Relaxed structures from a DFT study of the C vacancy at the Si core of the Frank partial of vacancy type in SiC (P63mc)

They can include metastable forms and reference structures, such as a clean host or a free molecule. Learned potentials proposed many of the starting structures, and made any amorphous part.

The defect in the perfect supercell (C383Si384), relaxed in r2SCAN:
767
Lattice="15.992 -20.1532 0 15.992 20.1532 0 0 0 12.3107" pbc="T T T"
C 10.667 -13.233 -0.001
C 8.886 -10.704 0.001
Si 10.664 -10.082 0
C 10.661 -8.192 0
Si 7.106 -7.558 0.001
Si 23.099 -7.558 0
C 7.103 -5.662 0
C 17.767 -5.662 -0.001
C 23.098 -5.663 0.004
Si 5.325 -5.036 0.002
Si 10.658 -5.04 -0.001
Si 21.321 -5.039 0.002
Si 26.651 -5.043 0.006
C 15.99 -3.151 -0.001
C 21.321 -3.15 0.003
C 26.65 -3.154 0.008
C 5.323 -3.147 0.001
Si 3.545 -2.512 0.006
Si 19.544 -2.519 0.001
Si 24.875 -2.521 0.007
C 30.155 -0.664 0.041
C 3.541 -0.617 0.002
C 19.546 -0.625 0.002
C 24.876 -0.627 0.007
Si 15.991 -0.002 -0.001
Si 21.323 -0.001 0.004
Si 26.654 -0.006 0.012
C 15.992 1.887 0
C 21.326 1.887 0.003
C 26.67 1.883 0.006
Si 17.769 2.518 0.001
Si 23.105 2.517 0.005
Si 28.458 2.508 0.012
C 17.77 4.413 0.002
C 23.103 4.412 0.003
Si 15.992 5.036 0
Si 21.326 5.036 0.003
Si 26.662 5.031 0.001
C 15.993 6.925 0.001
C 21.325 6.925 0.002
Si 14.216 7.555 0
Si 19.548 7.556 0.002
Si 24.881 7.553 0.001
C 14.215 9.45 0.002
C 19.546 9.451 0.002
Si 10.661 10.074 0
Si 15.992 10.074 0.003
Si 21.323 10.075 0.001
C 10.66 11.962 0.003
C 15.991 11.963 0.006
C 21.321 11.965 0.001
Si 12.437 12.592 0.005
Si 17.767 12.595 0.004
C 12.435 14.486 0.009
C 17.765 14.491 0.006
Si 15.988 15.111 0.011
C 15.98 17 0.025
Si 14.199 17.613 0.023
Si 31.872 0.052 0.197
Si 15.102 -17.863 1.538
C 15.135 -15.857 1.48
Si 13.351 -15.165 1.523
Si 18.66 -15.107 1.52
C 13.342 -13.258 1.532
C 18.658 -13.22 1.529
Si 11.56 -12.613 1.537
Si 16.88 -12.597 1.53
C 11.555 -10.713 1.538
C 16.88 -10.702 1.534
C 22.211 -10.7 1.533
Si 7.997 -10.08 1.539
Si 13.328 -10.082 1.536
Si 18.657 -10.076 1.533
C 7.995 -8.19 1.539
C 13.326 -8.192 1.537
C 18.656 -8.188 1.536
C 23.987 -8.19 1.539
Si 9.771 -7.56 1.538
Si 15.102 -7.559 1.536
Si 20.433 -7.557 1.537
Si 25.764 -7.56 1.542
C 9.77 -5.664 1.538
C 15.101 -5.664 1.537
C 20.432 -5.663 1.54
C 25.763 -5.666 1.545
Si 7.992 -5.039 1.538
Si 13.324 -5.04 1.537
Si 18.655 -5.039 1.539
Si 23.986 -5.041 1.543
C 2.661 -3.156 1.544
C 7.991 -3.15 1.537
C 13.324 -3.151 1.537
C 18.656 -3.15 1.54
C 23.986 -3.152 1.545
Si 6.213 -2.517 1.538
Si 11.546 -2.52 1.537
Si 16.878 -2.52 1.539
Si 22.209 -2.52 1.543
C 6.211 -0.622 1.532
C 11.547 -0.625 1.535
C 16.879 -0.625 1.539
C 22.21 -0.626 1.543
Si 2.635 0.004 1.529
Si 7.989 -0.001 1.533
Si 13.324 -0.002 1.537
Si 18.657 -0.001 1.54
Si 23.988 -0.004 1.546
C 2.559 1.897 1.451
C 7.988 1.888 1.528
C 13.325 1.887 1.536
C 18.659 1.887 1.54
C 23.994 1.885 1.544
Si 4.39 2.523 1.492
Si 9.768 2.518 1.532
Si 15.103 2.518 1.538
Si 20.437 2.518 1.542
Si 25.774 2.514 1.546
C 4.436 4.415 1.52
C 9.77 4.413 1.533
C 15.104 4.413 1.539
C 20.437 4.412 1.542
C 25.771 4.409 1.54
Si 7.994 5.037 1.53
Si 13.326 5.036 1.537
Si 18.659 5.036 1.54
Si 23.993 5.034 1.541
C 7.995 6.926 1.532
C 13.327 6.924 1.538
C 18.659 6.925 1.54
C 23.992 6.923 1.54
Si 6.219 7.558 1.53
Si 11.55 7.555 1.536
Si 16.881 7.556 1.54
Si 22.214 7.555 1.54
C 11.549 9.45 1.538
C 16.881 9.45 1.542
C 22.212 9.451 1.54
Si 7.995 10.075 1.536
Si 13.326 10.073 1.541
Si 18.657 10.075 1.542
C 13.325 11.961 1.544
C 18.656 11.963 1.542
Si 15.102 12.591 1.545
Si 20.433 12.594 1.541
C 20.432 14.489 1.541
Si 18.655 15.111 1.544
C 29.307 -3.166 1.561
Si 27.529 -2.533 1.555
C 0.884 -0.663 1.605
C 27.512 -0.645 1.562
Si 29.276 -0.033 1.571
C 29.276 1.849 1.569
C 15.1 14.485 1.55
Si 13.321 15.104 1.553
Si 16.874 17.613 1.565
Si 17.749 -17.643 3.047
Si 15.994 -15.163 3.042
C 5.297 1.89 3.043
C 15.992 -18.303 3.122
C 17.773 -15.75 3.056
C 15.989 -13.257 3.056
C 10.666 -13.234 3.077
C 21.322 -13.228 3.066
Si 14.219 -12.612 3.069
Si 19.546 -12.593 3.066
C 8.886 -10.705 3.078
C 14.216 -10.712 3.073
C 19.547 -10.699 3.071
Si 10.664 -10.083 3.076
Si 15.991 -10.08 3.071
Si 21.323 -10.076 3.072
C 10.661 -8.193 3.076
C 15.99 -8.191 3.074
C 21.321 -8.188 3.076
Si 7.106 -7.559 3.078
Si 12.437 -7.56 3.075
Si 17.767 -7.558 3.074
Si 23.098 -7.558 3.078
C 7.104 -5.663 3.078
C 12.435 -5.665 3.076
C 17.767 -5.663 3.077
C 23.098 -5.664 3.082
Si 5.327 -5.039 3.079
Si 10.658 -5.04 3.076
Si 15.989 -5.04 3.076
Si 21.321 -5.04 3.08
Si 26.649 -5.046 3.088
C 10.657 -3.151 3.076
C 15.99 -3.151 3.077
C 21.321 -3.151 3.081
C 26.646 -3.159 3.093
C 5.324 -3.148 3.078
Si 3.546 -2.517 3.078
Si 8.88 -2.52 3.075
Si 14.212 -2.52 3.076
Si 19.544 -2.52 3.079
Si 24.871 -2.524 3.087
C 3.54 -0.617 3.069
C 8.879 -0.625 3.072
C 14.213 -0.625 3.076
C 19.545 -0.625 3.08
C 24.867 -0.629 3.09
C 30.198 -0.64 3.102
Si 5.317 0.001 3.067
Si 10.657 -0.002 3.073
Si 15.991 -0.002 3.077
Si 21.323 -0.002 3.082
Si 26.64 -0.008 3.097
C 10.658 1.887 3.071
C 15.992 1.887 3.077
C 21.326 1.887 3.082
C 26.645 1.881 3.094
Si 7.089 2.519 3.057
Si 12.436 2.518 3.074
Si 17.77 2.518 3.079
Si 23.104 2.517 3.083
Si 28.422 2.508 3.1
C 7.103 4.413 3.066
C 12.437 4.412 3.075
C 17.77 4.413 3.079
C 23.104 4.411 3.081
C 28.439 4.4 3.073
Si 5.327 5.035 3.062
Si 10.66 5.036 3.072
Si 15.993 5.036 3.078
Si 21.326 5.036 3.08
Si 26.661 5.031 3.077
C 10.661 6.925 3.074
C 15.993 6.925 3.079
C 21.325 6.925 3.079
Si 8.884 7.556 3.071
Si 14.216 7.555 3.078
Si 19.548 7.556 3.079
Si 24.881 7.553 3.078
C 14.215 9.45 3.08
C 8.884 9.451 3.074
C 19.546 9.451 3.08
Si 10.661 10.073 3.077
Si 15.992 10.073 3.081
Si 21.323 10.074 3.079
C 10.659 11.961 3.081
C 15.991 11.961 3.084
C 21.322 11.963 3.08
Si 12.436 12.59 3.084
Si 17.768 12.593 3.083
C 12.434 14.482 3.09
C 17.767 14.487 3.084
Si 15.988 15.105 3.092
C 15.985 16.989 3.102
Si 14.208 17.62 3.097
Si 15.991 20.122 3.132
Si 15.096 -17.643 4.626
C 15.105 -15.751 4.598
Si 13.331 -15.123 4.611
Si 18.657 -15.118 4.596
C 13.329 -13.234 4.612
C 18.658 -13.229 4.601
Si 11.553 -12.601 4.615
Si 16.878 -12.608 4.598
C 11.551 -10.706 4.615
C 16.879 -10.709 4.605
C 22.211 -10.701 4.61
Si 7.997 -10.079 4.617
Si 13.327 -10.082 4.612
Si 18.655 -10.079 4.608
C 7.995 -8.19 4.617
C 13.326 -8.192 4.613
C 18.655 -8.19 4.613
C 23.986 -8.19 4.617
Si 9.772 -7.56 4.615
Si 15.102 -7.559 4.612
Si 20.432 -7.558 4.615
Si 25.763 -7.561 4.621
C 9.77 -5.664 4.615
C 15.101 -5.664 4.614
C 20.432 -5.663 4.618
C 25.762 -5.667 4.626
Si 7.993 -5.04 4.616
Si 13.324 -5.04 4.614
Si 18.655 -5.039 4.616
Si 23.986 -5.041 4.622
C 2.664 -3.153 4.622
C 7.991 -3.15 4.615
C 13.323 -3.151 4.615
C 18.655 -3.15 4.618
C 23.985 -3.153 4.625
C 29.313 -3.158 4.636
Si 6.213 -2.518 4.615
Si 11.546 -2.52 4.614
Si 16.878 -2.52 4.616
Si 22.209 -2.52 4.622
Si 27.537 -2.526 4.63
C 6.211 -0.622 4.608
C 11.546 -0.625 4.613
C 16.879 -0.625 4.617
C 22.208 -0.626 4.623
C 27.536 -0.631 4.632
Si 2.66 -0.004 4.617
Si 7.989 -0.001 4.608
Si 13.324 -0.002 4.614
Si 18.657 -0.001 4.619
Si 23.984 -0.003 4.627
Si 29.313 -0.01 4.638
C 2.66 1.885 4.586
C 7.985 1.888 4.599
C 13.325 1.887 4.613
C 18.659 1.887 4.619
C 23.987 1.886 4.627
C 29.314 1.878 4.634
Si 4.434 2.518 4.595
Si 9.766 2.518 4.606
Si 15.103 2.518 4.616
Si 20.438 2.518 4.621
Si 25.763 2.516 4.63
C 4.441 4.413 4.601
C 9.771 4.413 4.61
C 15.104 4.412 4.616
C 20.437 4.413 4.62
C 25.77 4.41 4.619
Si 7.994 5.036 4.606
Si 13.326 5.036 4.614
Si 18.659 5.036 4.619
Si 23.993 5.035 4.619
C 7.996 6.925 4.609
C 13.327 6.924 4.616
C 18.659 6.925 4.618
C 23.991 6.924 4.617
Si 6.22 7.557 4.606
Si 11.55 7.555 4.614
Si 16.882 7.556 4.618
Si 22.214 7.555 4.618
C 11.549 9.45 4.616
C 16.881 9.45 4.62
C 22.212 9.45 4.618
Si 7.996 10.075 4.613
Si 13.326 10.073 4.619
Si 18.658 10.074 4.62
C 13.325 11.96 4.623
C 18.657 11.963 4.621
Si 15.102 12.591 4.625
Si 20.433 12.594 4.619
C 15.1 14.484 4.631
C 20.433 14.489 4.619
Si 13.323 15.108 4.63
Si 18.656 15.112 4.622
Si 16.878 17.622 4.639
C 0.889 -0.642 4.659
Si 17.77 -17.634 6.128
C 17.771 -15.739 6.135
Si 15.995 -15.115 6.134
C 15.994 -13.228 6.141
C 21.324 -13.225 6.143
Si 14.217 -12.598 6.148
Si 19.547 -12.594 6.14
C 19.546 -10.7 6.146
Si 15.992 -10.079 6.146
Si 21.323 -10.076 6.148
C 15.991 -8.19 6.15
C 8.877 -0.624 6.149
Si 5.327 0 6.149
C 5.332 1.889 6.133
C 10.657 1.887 6.147
Si 7.106 2.519 6.141
C 7.108 4.414 6.144
Si 5.332 5.039 6.139
Si 10.661 5.036 6.149
Si 8.885 7.556 6.149
C 15.995 -18.267 6.155
C 10.664 -13.229 6.155
C 8.885 -10.703 6.156
C 14.215 -10.703 6.151
Si 10.662 -10.079 6.154
C 10.66 -8.19 6.154
C 21.321 -8.188 6.153
Si 7.106 -7.558 6.156
Si 12.437 -7.559 6.152
Si 17.767 -7.557 6.151
Si 23.098 -7.558 6.156
C 7.105 -5.663 6.155
C 12.435 -5.664 6.153
C 17.767 -5.662 6.154
C 23.097 -5.664 6.16
Si 5.328 -5.039 6.157
Si 10.658 -5.04 6.154
Si 15.989 -5.039 6.154
Si 21.321 -5.039 6.158
Si 26.651 -5.042 6.165
C 10.657 -3.151 6.153
C 15.989 -3.151 6.155
C 21.321 -3.151 6.16
C 26.651 -3.153 6.168
C 5.327 -3.15 6.156
Si 3.55 -2.519 6.16
Si 8.879 -2.519 6.153
Si 14.212 -2.52 6.154
Si 19.544 -2.519 6.157
Si 24.874 -2.521 6.164
C 3.551 -0.625 6.155
C 14.213 -0.625 6.153
C 19.545 -0.625 6.158
C 24.876 -0.626 6.165
C 30.206 -0.629 6.176
Si 10.656 -0.002 6.151
Si 15.99 -0.002 6.155
Si 21.323 -0.001 6.161
Si 26.653 -0.004 6.17
C 15.992 1.887 6.155
C 21.327 1.887 6.162
C 26.657 1.885 6.169
Si 12.435 2.518 6.151
Si 17.77 2.518 6.157
Si 23.105 2.518 6.166
Si 28.432 2.516 6.171
C 12.437 4.412 6.152
C 17.77 4.413 6.157
C 23.104 4.412 6.16
C 28.435 4.411 6.155
Si 15.993 5.036 6.156
Si 21.326 5.036 6.159
Si 26.658 5.035 6.157
C 10.661 6.925 6.151
C 15.993 6.925 6.156
C 21.325 6.925 6.157
Si 14.216 7.555 6.155
Si 19.548 7.556 6.157
Si 24.879 7.555 6.156
C 14.216 9.45 6.157
C 8.884 9.451 6.152
C 19.546 9.451 6.159
Si 10.661 10.074 6.155
Si 15.992 10.075 6.159
Si 21.323 10.075 6.157
C 10.66 11.962 6.159
C 15.991 11.964 6.163
C 21.322 11.964 6.158
Si 12.437 12.593 6.162
Si 17.768 12.595 6.16
C 12.436 14.487 6.168
C 17.767 14.49 6.162
Si 15.99 15.112 6.169
C 15.989 16.999 6.178
Si 14.213 17.63 6.173
Si 15.99 20.15 6.184
Si 15.112 -17.625 7.683
C 15.11 -15.732 7.676
Si 13.333 -15.114 7.69
Si 18.664 -15.109 7.67
C 13.329 -13.226 7.69
C 18.661 -13.221 7.678
Si 11.552 -12.597 7.693
Si 16.885 -12.587 7.677
C 11.55 -10.702 7.693
C 16.882 -10.696 7.684
C 22.211 -10.699 7.687
Si 7.997 -10.079 7.695
Si 13.327 -10.078 7.69
Si 18.658 -10.073 7.685
C 7.995 -8.189 7.695
C 13.326 -8.189 7.691
C 18.657 -8.185 7.69
C 23.987 -8.189 7.695
Si 9.771 -7.558 7.693
Si 15.102 -7.558 7.69
Si 20.433 -7.556 7.692
Si 25.764 -7.559 7.698
C 9.77 -5.663 7.693
C 15.101 -5.663 7.692
C 20.432 -5.662 7.695
C 25.763 -5.664 7.702
Si 7.992 -5.039 7.694
Si 13.324 -5.04 7.692
Si 18.655 -5.039 7.694
Si 23.986 -5.039 7.7
C 13.323 -3.151 7.692
C 18.655 -3.15 7.695
C 23.987 -3.151 7.702
C 29.317 -3.151 7.711
C 2.661 -3.147 7.702
C 7.99 -3.15 7.693
Si 6.212 -2.518 7.695
Si 11.546 -2.52 7.692
Si 16.878 -2.52 7.694
Si 22.21 -2.519 7.699
Si 27.541 -2.52 7.707
C 0.887 -0.619 7.729
C 6.211 -0.623 7.692
C 11.545 -0.625 7.69
C 16.879 -0.625 7.694
C 22.213 -0.624 7.7
C 27.545 -0.625 7.708
Si 2.663 0.003 7.694
Si 7.99 0 7.689
Si 13.323 -0.002 7.692
Si 18.656 -0.001 7.696
Si 23.992 -0.001 7.704
Si 29.322 -0.001 7.714
C 2.68 1.891 7.655
C 7.996 1.888 7.681
C 13.324 1.887 7.691
C 18.658 1.888 7.697
C 24.001 1.887 7.707
C 29.333 1.889 7.708
Si 4.451 2.522 7.67
Si 9.771 2.518 7.686
Si 15.102 2.518 7.693
Si 20.436 2.518 7.699
Si 25.784 2.518 7.712
C 4.447 4.418 7.677
C 9.773 4.413 7.688
C 15.103 4.413 7.694
C 20.436 4.413 7.697
C 25.772 4.412 7.699
Si 7.997 5.038 7.684
Si 13.326 5.036 7.692
Si 18.659 5.037 7.696
Si 23.993 5.035 7.698
C 7.997 6.927 7.686
C 13.327 6.925 7.693
C 18.659 6.925 7.696
C 23.991 6.924 7.696
Si 6.221 7.56 7.683
Si 11.55 7.556 7.691
Si 16.882 7.556 7.696
Si 22.214 7.556 7.696
C 11.55 9.45 7.694
C 16.881 9.451 7.697
C 22.212 9.451 7.697
Si 7.996 10.076 7.691
Si 13.327 10.074 7.696
Si 18.658 10.076 7.698
C 13.327 11.963 7.7
C 18.656 11.966 7.699
Si 15.103 12.597 7.703
Si 20.433 12.597 7.697
C 15.103 14.494 7.71
C 20.431 14.492 7.697
Si 13.325 15.114 7.707
Si 18.654 15.117 7.7
Si 16.877 17.64 7.716
C 16.025 -18.25 9.192
Si 17.795 -17.624 9.18
C 17.779 -15.728 9.207
Si 16.005 -15.09 9.201
C 10.666 -13.23 9.233
C 15.999 -13.21 9.216
C 21.325 -13.222 9.22
Si 14.217 -12.592 9.227
Si 19.55 -12.585 9.216
C 8.885 -10.703 9.234
C 14.215 -10.699 9.229
C 19.547 -10.693 9.223
Si 10.662 -10.078 9.232
Si 15.992 -10.075 9.226
Si 21.323 -10.074 9.226
C 10.66 -8.189 9.232
C 15.991 -8.187 9.229
C 21.322 -8.186 9.231
Si 7.106 -7.557 9.234
Si 12.437 -7.558 9.231
Si 17.768 -7.556 9.229
Si 23.099 -7.557 9.233
C 7.103 -5.661 9.234
C 12.436 -5.664 9.231
C 17.767 -5.662 9.232
C 23.098 -5.663 9.237
Si 5.325 -5.035 9.235
Si 10.658 -5.04 9.232
Si 15.99 -5.039 9.231
Si 21.321 -5.039 9.235
Si 26.652 -5.04 9.242
C 10.657 -3.151 9.231
C 15.989 -3.15 9.232
C 21.321 -3.15 9.236
C 5.321 -3.146 9.236
C 26.653 -3.15 9.245
Si 3.542 -2.51 9.241
Si 8.88 -2.519 9.231
Si 14.212 -2.52 9.232
Si 19.544 -2.519 9.235
Si 24.877 -2.519 9.241
C 3.535 -0.615 9.243
C 8.879 -0.624 9.229
C 14.212 -0.625 9.231
C 19.546 -0.624 9.235
C 24.883 -0.623 9.243
Si 5.321 0.003 9.231
Si 10.657 -0.001 9.229
Si 15.99 -0.002 9.232
Si 21.323 -0.001 9.237
Si 26.664 0 9.249
C 5.337 1.892 9.212
C 10.658 1.887 9.227
C 15.991 1.887 9.233
C 21.327 1.888 9.238
Si 7.11 2.52 9.219
Si 12.436 2.518 9.23
Si 17.769 2.518 9.235
Si 23.105 2.518 9.241
C 7.111 4.415 9.222
C 12.438 4.413 9.231
C 17.77 4.413 9.235
C 23.103 4.412 9.237
C 28.443 4.413 9.234
Si 5.337 5.043 9.215
Si 10.661 5.037 9.228
Si 15.992 5.036 9.233
Si 21.326 5.036 9.236
Si 26.662 5.033 9.236
C 10.661 6.925 9.229
C 15.993 6.925 9.234
C 21.325 6.925 9.235
Si 8.884 7.557 9.227
Si 14.216 7.556 9.233
Si 19.548 7.557 9.235
Si 24.88 7.555 9.234
C 8.884 9.451 9.23
C 14.216 9.45 9.235
C 19.547 9.452 9.236
Si 10.661 10.074 9.233
Si 15.992 10.075 9.236
Si 21.323 10.076 9.236
C 10.66 11.962 9.236
C 15.992 11.964 9.239
C 21.321 11.966 9.236
Si 12.437 12.593 9.238
Si 17.767 12.599 9.239
C 12.435 14.487 9.242
C 17.765 14.496 9.24
Si 15.988 -20.13 9.267
C 30.209 -0.619 9.255
C 26.692 1.888 9.258
Si 28.488 2.521 9.265
Si 15.991 15.125 9.251
C 15.992 17.024 9.262
Si 14.213 17.639 9.251
C 15.118 -15.683 10.736
Si 18.673 -15.089 10.739
C 2.689 1.905 10.713
Si 4.452 2.531 10.745
Si 15.298 -17.547 10.765
Si 13.334 -15.109 10.765
C 13.328 -13.222 10.768
C 18.663 -13.209 10.752
Si 11.552 -12.596 10.771
Si 16.883 -12.59 10.761
C 11.55 -10.702 10.77
C 16.88 -10.697 10.766
C 22.211 -10.699 10.766
Si 7.997 -10.079 10.773
Si 13.326 -10.078 10.769
Si 18.658 -10.074 10.765
C 7.995 -8.19 10.773
C 13.326 -8.189 10.77
C 18.656 -8.186 10.768
C 23.987 -8.189 10.772
Si 9.772 -7.559 10.772
Si 15.102 -7.558 10.769
Si 20.433 -7.556 10.77
Si 25.764 -7.559 10.775
C 9.77 -5.664 10.771
C 15.101 -5.663 10.77
C 20.433 -5.662 10.773
C 25.763 -5.665 10.778
Si 7.992 -5.038 10.772
Si 13.324 -5.04 10.77
Si 18.655 -5.039 10.772
Si 23.987 -5.04 10.776
C 13.323 -3.151 10.77
C 18.655 -3.15 10.773
C 23.987 -3.151 10.778
C 29.316 -3.158 10.784
C 2.645 -3.127 10.783
C 7.99 -3.149 10.771
Si 6.212 -2.517 10.772
Si 11.546 -2.52 10.77
Si 16.878 -2.52 10.771
Si 22.21 -2.519 10.776
Si 27.545 -2.518 10.784
C 6.211 -0.622 10.769
C 11.546 -0.625 10.768
C 16.879 -0.625 10.771
C 22.212 -0.625 10.776
C 27.553 -0.618 10.787
Si 2.645 0.025 10.787
Si 7.99 0 10.767
Si 13.324 -0.002 10.77
Si 18.657 -0.001 10.773
Si 23.99 -0.001 10.779
Si 29.34 0.003 10.801
C 7.991 1.889 10.764
C 13.325 1.887 10.769
C 18.658 1.887 10.774
C 23.997 1.887 10.778
C 29.441 1.896 10.83
Si 9.77 2.519 10.766
Si 15.102 2.518 10.771
Si 20.436 2.518 10.775
Si 25.778 2.516 10.782
C 4.45 4.424 10.751
C 9.772 4.413 10.767
C 15.103 4.412 10.772
C 20.436 4.413 10.775
C 25.771 4.41 10.775
Si 7.996 5.038 10.763
Si 13.326 5.036 10.77
Si 18.659 5.036 10.774
Si 23.993 5.035 10.775
C 7.996 6.927 10.765
C 13.327 6.925 10.771
C 18.659 6.925 10.774
C 23.992 6.924 10.773
Si 6.22 7.56 10.762
Si 11.55 7.556 10.769
Si 16.881 7.556 10.773
Si 22.214 7.556 10.774
C 11.55 9.45 10.771
C 16.881 9.451 10.775
C 22.212 9.451 10.774
Si 7.996 10.076 10.769
Si 13.327 10.074 10.774
Si 18.657 10.076 10.775
C 13.326 11.962 10.777
C 18.655 11.965 10.776
Si 15.103 12.595 10.778
Si 20.43 12.6 10.774
C 15.101 14.49 10.782
C 20.425 14.498 10.775
Si 13.323 15.109 10.78
Si 18.646 15.127 10.779
Si 16.856 17.678 10.818
C 0.837 -0.528 10.867
Si 17.682 -17.546 12.131
C 17.789 -15.682 12.275
Si 16.002 -15.108 12.288
C 15.992 -13.221 12.305
C 21.323 -13.224 12.3
Si 14.217 -12.598 12.307
Si 19.547 -12.59 12.3
C 14.214 -10.703 12.308
C 19.546 -10.697 12.304
Si 15.991 -10.078 12.306
Si 21.323 -10.076 12.305
C 15.991 -8.189 12.307
C 21.322 -8.187 12.309
Si 12.437 -7.559 12.309
Si 17.767 -7.557 12.308
C 12.435 -5.664 12.309
Si 15.99 -5.039 12.309
C 10.657 -3.151 12.309
Si 8.88 -2.519 12.309
Si 14.212 -2.52 12.309
C 8.88 -0.624 12.306
C 14.213 -0.625 12.309
Si 5.319 0.003 12.306
Si 10.657 -0.002 12.307
C 5.317 1.892 12.291
C 10.658 1.887 12.306
Si 7.099 2.521 12.301
Si 12.436 2.518 12.308
C 7.105 4.415 12.301
C 12.437 4.413 12.309
C 28.439 4.401 12.302
Si 5.33 5.042 12.295
Si 10.66 5.036 12.306
C 10.661 6.925 12.307
Si 8.884 7.557 12.305
C 8.884 9.451 12.307
